DFT results

With Boltzmann equation in the hybrid HSE06, we obtain for SrGeTeO6 (P312) (temperature: 300) a Tr(κ$_{ph}$)/3 at 300 K at the HSE06 level of 10.27 W/m-K, a lowest principal lattice thermal conductivity (LTC) at 300 K from an HSE06 phonon BTE calculation of 5.53 W/m-K, an anisotropy factor κ$_{lat}$(max)/κ$_{lat}$(min) at T = 300 K from the BTE with the HSE06 hybrid functional of 2.29, a mean relative phonon linewidth at 300 K (BTE, HSE06) of 1.04 % and a κ$_{C}$/(κ$_{P}$ + κ$_{C}$) at 300 K (phonon BTE, HSE06) of 1.95 %. With r2SCAN+rVV10, we obtain for the Ga$_{6}$SnTe$_{10}$(100) surface (No. 5) a specific surface energy of 0.6 J m-2.